Computed values

[RPBE ΔSCF on r²SCAN+rVV10 geometries] bare NiSi(010), in the setting Pnma, whose b is the shortest axis, surface Ni atom (bonded to 4 Si, and to C of the adsorbate; 0.1 Å below the adsorbate-free surface's top heavy atom) beside intact adsorbed CF, coverage 0.89 per nm² (remark: its lab check passed, but had no case like this; the thin slab distorts; the surface is metastable, as it has a lower form; a bond of the surface opens): core-level Ni 2p3/2 binding-energy shift (relative to the substrate's own line) = -0.66 eV